Simulation summary

Within r2SCAN+U, CaFeF₅ (No. 14) (at 300 K) is found to have a κph ∥ a of 1.6 W/mK, a lattice thermal conductivity along the b axis of 1.8 W/mK and a lattice thermal conductivity κl in the c direction of 1.8 W/mK.
GaSe2 (P1) (at 300 K) was studied in r2SCAN+rVV10, where its κ_lat equals 4.0 W/mK, its κL (isotopically pure) equals 4.1 W/mK, its phonon thermal conductivity κph in grains of size 100 nm equals 2.7 W/mK, its phononic thermal diffusivity equals 2.5 mm²/s, its volumetric heat capacity at constant volume equals 1.58 MJ/(m³ K) and its heat-capacity-weighted mean anharmonic linewidth relative to frequency (%) equals 1.2.
K2Sn2O3 (I213) (at 300 K) was studied in r²SCAN, where its κ_lat equals 1.2 W/mK, its κL (isotopically pure) equals 1.2 W/mK, its phonon thermal conductivity κph in grains of size 100 nm equals 0.96 W/mK, its phononic thermal diffusivity equals 0.70 mm²/s, its volumetric heat capacity at constant volume equals 1.76 MJ/(m³ K) and its heat-capacity-weighted mean anharmonic linewidth relative to frequency (%) equals 5.1.
Within r²SCAN, calcium zinc oxysulfide (No. 186) (at 300 K) is found to have a κ_lat of 7.1 W/mK, a κL (isotopically pure) of 7.2 W/mK, a phonon thermal conductivity κph in grains of size 100 nm of 4.8 W/mK, a phononic thermal diffusivity of 3.4 mm²/s, a volumetric heat capacity at constant volume of 2.08 MJ/(m³ K) and a heat-capacity-weighted mean anharmonic linewidth relative to frequency (%) of 1.7.
Within r²SCAN, BaNd₂O₄ (No. 62) (at 300 K) is found to have a κph ∥ a of 2.2 W/mK, a lattice thermal conductivity along the b axis of 4.7 W/mK and a lattice thermal conductivity κl in the c direction of 2.0 W/mK.
Within r2SCAN+U, NiTaO₄ (No. 13) (at 300 K) is found to have a κ_lat of 7.8 W/mK, a κL (isotopically pure) of 7.8 W/mK, a phonon thermal conductivity κph in grains of size 100 nm of 5.3 W/mK, a phononic thermal diffusivity of 2.6 mm²/s, a volumetric heat capacity at constant volume of 3.00 MJ/(m³ K) and a heat-capacity-weighted mean anharmonic linewidth relative to frequency (%) of 1.8.
Mg3ZnSe4 (P-43m) (at 600 K) was studied in r2SCAN+rVV10, where its κ_lat equals 6.8 W/mK, its κL (isotopically pure) equals 6.9 W/mK, its phonon thermal conductivity κph in grains of size 100 nm equals 4.1 W/mK, its phononic thermal diffusivity equals 4.2 mm²/s, its volumetric heat capacity at constant volume equals 1.62 MJ/(m³ K) and its heat-capacity-weighted mean anharmonic linewidth relative to frequency (%) equals 2.2.
Y₃AlO₆ (No. 148) (at 300 K) was studied in r²SCAN, where its κph ∥ a equals 10 W/mK, its lattice thermal conductivity along the b axis equals 10 W/mK and its lattice thermal conductivity κl in the c direction equals 8.7 W/mK.
Within r²SCAN, SrCu₂O₃ (No. 65) (at 300 K) is found to have a κph ∥ a of 12 W/mK, a lattice thermal conductivity along the b axis of 8.3 W/mK and a lattice thermal conductivity κl in the c direction of 4.3 W/mK.
Within r²SCAN, RbYS₄ (No. 125) (at 300 K) is found to have a κph ∥ a of 3.7 W/mK, a lattice thermal conductivity along the b axis of 3.7 W/mK and a lattice thermal conductivity κl in the c direction of 1.5 W/mK.
Within r²SCAN, Ba3Sc2H2O5 (I4/mmm) (at 600 K) is found to have a κph ∥ a of 3.7 W/mK, a lattice thermal conductivity along the b axis of 3.7 W/mK and a lattice thermal conductivity κl in the c direction of 1.6 W/mK.
Within r²SCAN, BaTm₂ZnO₅ (No. 62) (at 600 K) is found to have a κph ∥ a of 2.4 W/mK, a lattice thermal conductivity along the b axis of 2.9 W/mK and a lattice thermal conductivity κl in the c direction of 2.3 W/mK.
Within r²SCAN, Ba₄YbRu₃O₁₂ (No. 8) (at 600 K) is found to have a κph ∥ a of 1.2 W/mK, a lattice thermal conductivity along the b axis of 1.2 W/mK and a lattice thermal conductivity κl in the c direction of 1.3 W/mK.
Within r²SCAN, Sr2MnN3 (Cmce) (at 300 K) is found to have a κ_lat of 3.7 W/mK, a κL (isotopically pure) of 3.7 W/mK, a phonon thermal conductivity κph in grains of size 100 nm of 2.7 W/mK, a phononic thermal diffusivity of 1.7 mm²/s, a volumetric heat capacity at constant volume of 2.14 MJ/(m³ K) and a heat-capacity-weighted mean anharmonic linewidth relative to frequency (%) of 2.3.
Within r2SCAN+rVV10, Mg₂Al₂Te₂S₃ (No. 164) (at 300 K) is found to have a κ_lat of 3.7 W/mK, a κL (isotopically pure) of 3.8 W/mK, a phonon thermal conductivity κph in grains of size 100 nm of 2.8 W/mK, a phononic thermal diffusivity of 2.4 mm²/s, a volumetric heat capacity at constant volume of 1.56 MJ/(m³ K) and a heat-capacity-weighted mean anharmonic linewidth relative to frequency (%) of 3.4.
Within r2SCAN+rVV10, PtSe4 (P21/c) (at 300 K) (remark: metallic, and in good metals electrons carry most of the heat; the lattice part leaves out scattering by electrons, so may be too high) is found to have a κph ∥ a of 1.3 W/mK, a lattice thermal conductivity along the b axis of 8.8 W/mK and a lattice thermal conductivity κl in the c direction of 6.2 W/mK.
Within r2SCAN+U, double perovskite La₂CoTiO₆ (at 600 K) is found to have a κ_lat of 2.2 W/mK, a κL (isotopically pure) of 2.2 W/mK, a phonon thermal conductivity κph in grains of size 100 nm of 1.8 W/mK, a phononic thermal diffusivity of 0.69 mm²/s, a volumetric heat capacity at constant volume of 3.16 MJ/(m³ K) and a heat-capacity-weighted mean anharmonic linewidth relative to frequency (%) of 6.8.
In2VO5 (Pna21) (at 600 K) was studied in r2SCAN+U, where its κph ∥ a equals 2.9 W/mK, its lattice thermal conductivity along the b axis equals 2.4 W/mK and its lattice thermal conductivity κl in the c direction equals 3.3 W/mK.
Within r²SCAN, Ca₃Cu₂Zn₂As₄ (No. 164) (at 300 K) is found to have a κ_lat of 4.0 W/mK, a κL (isotopically pure) of 4.0 W/mK, a phonon thermal conductivity κph in grains of size 100 nm of 2.8 W/mK, a phononic thermal diffusivity of 2.0 mm²/s, a volumetric heat capacity at constant volume of 1.94 MJ/(m³ K) and a heat-capacity-weighted mean anharmonic linewidth relative to frequency (%) of 1.6.
ScWN₃ (No. 11) (at 600 K) was studied in r²SCAN, where its κ_lat equals 7.4 W/mK, its κL (isotopically pure) equals 7.4 W/mK, its phonon thermal conductivity κph in grains of size 100 nm equals 4.9 W/mK, its phononic thermal diffusivity equals 2.7 mm²/s, its volumetric heat capacity at constant volume equals 2.69 MJ/(m³ K) and its heat-capacity-weighted mean anharmonic linewidth relative to frequency (%) equals 3.1.
Within r2SCAN+rVV10, HfTeSe (No. 12) (at 300 K) is found to have a κ_lat of 5.6 W/mK, a κL (isotopically pure) of 5.6 W/mK, a phonon thermal conductivity κph in grains of size 100 nm of 3.3 W/mK, a phononic thermal diffusivity of 4.0 mm²/s, a volumetric heat capacity at constant volume of 1.41 MJ/(m³ K) and a heat-capacity-weighted mean anharmonic linewidth relative to frequency (%) of 1.3.
tantalum trisulfide (No. 12) (at 600 K) was studied in r2SCAN+rVV10 (remark: metallic, and in good metals electrons carry most of the heat; the lattice part leaves out scattering by electrons, so may be too high), where its κ_lat equals 3.7 W/mK, its κL (isotopically pure) equals 3.7 W/mK, its phonon thermal conductivity κph in grains of size 100 nm equals 2.7 W/mK, its phononic thermal diffusivity equals 1.8 mm²/s, its volumetric heat capacity at constant volume equals 2.04 MJ/(m³ K) and its heat-capacity-weighted mean anharmonic linewidth relative to frequency (%) equals 2.2.
NdSeF (No. 129) (at 300 K) was studied in r²SCAN, where its κph ∥ a equals 4.8 W/mK, its lattice thermal conductivity along the b axis equals 4.8 W/mK and its lattice thermal conductivity κl in the c direction equals 3.9 W/mK.
BeSiAsP (No. 24) (at 600 K) was studied in r²SCAN, where its κ_lat equals 41 W/mK, its κL (isotopically pure) equals 42 W/mK, its phonon thermal conductivity κph in grains of size 100 nm equals 15 W/mK, its phononic thermal diffusivity equals 19 mm²/s, its volumetric heat capacity at constant volume equals 2.18 MJ/(m³ K) and its heat-capacity-weighted mean anharmonic linewidth relative to frequency (%) equals 0.76.
PtSnO₄ (No. 109) (at 600 K) was studied in r²SCAN, where its κph ∥ a equals 7.3 W/mK, its lattice thermal conductivity along the b axis equals 7.3 W/mK and its lattice thermal conductivity κl in the c direction equals 10 W/mK.
Ba3CoRu2O9 (Cmcm) (at 300 K) was studied in r2SCAN+U, where its κ_lat equals 3.4 W/mK, its κL (isotopically pure) equals 3.4 W/mK, its phonon thermal conductivity κph in grains of size 100 nm equals 2.6 W/mK, its phononic thermal diffusivity equals 1.4 mm²/s, its volumetric heat capacity at constant volume equals 2.48 MJ/(m³ K) and its heat-capacity-weighted mean anharmonic linewidth relative to frequency (%) equals 2.0.
MgBeSe₂ (No. 8) (at 600 K) was studied in r²SCAN, where its κph ∥ a equals 7.4 W/mK, its lattice thermal conductivity along the b axis equals 9.3 W/mK and its lattice thermal conductivity κl in the c direction equals 7.5 W/mK.
Within r2SCAN+rVV10, BiScSe₃ (No. 160) (at 600 K) is found to have a κ_lat of 1.6 W/mK, a κL (isotopically pure) of 1.6 W/mK, a phonon thermal conductivity κph in grains of size 100 nm of 1.2 W/mK, a phononic thermal diffusivity of 1.0 mm²/s, a volumetric heat capacity at constant volume of 1.55 MJ/(m³ K) and a heat-capacity-weighted mean anharmonic linewidth relative to frequency (%) of 4.9.
Within r²SCAN, ZnScAlO₄ (No. 74) (at 600 K) is found to have a κph ∥ a of 7.0 W/mK, a lattice thermal conductivity along the b axis of 7.1 W/mK and a lattice thermal conductivity κl in the c direction of 6.9 W/mK.
Within r²SCAN, Ca2ZrO4 (Pbam) (at 600 K) is found to have a κ_lat of 4.4 W/mK, a κL (isotopically pure) of 4.4 W/mK, a phonon thermal conductivity κph in grains of size 100 nm of 3.7 W/mK, a phononic thermal diffusivity of 1.5 mm²/s, a volumetric heat capacity at constant volume of 2.95 MJ/(m³ K) and a heat-capacity-weighted mean anharmonic linewidth relative to frequency (%) of 4.7.
Fe2MoO4 (C2/m) (at 300 K) was studied in r2SCAN+U, where its κ_lat equals 19 W/mK, its κL (isotopically pure) equals 19 W/mK, its phonon thermal conductivity κph in grains of size 100 nm equals 9.5 W/mK, its phononic thermal diffusivity equals 6.5 mm²/s, its volumetric heat capacity at constant volume equals 2.83 MJ/(m³ K) and its heat-capacity-weighted mean anharmonic linewidth relative to frequency (%) equals 1.2.
Within r²SCAN, Ti3P-type Nb₃Si (No. 86) (at 600 K) (remark: metallic, and in good metals electrons carry most of the heat; by PBEsol, their part is 6.6 W/(m K) at 300 K; the lattice part leaves out scattering by electrons, so may be too high) is found to have a κ_lat of 5.2 W/mK, a κL (isotopically pure) of 5.2 W/mK, a phonon thermal conductivity κph in grains of size 100 nm of 3.6 W/mK, a phononic thermal diffusivity of 2.2 mm²/s, a volumetric heat capacity at constant volume of 2.37 MJ/(m³ K) and a heat-capacity-weighted mean anharmonic linewidth relative to frequency (%) of 1.1.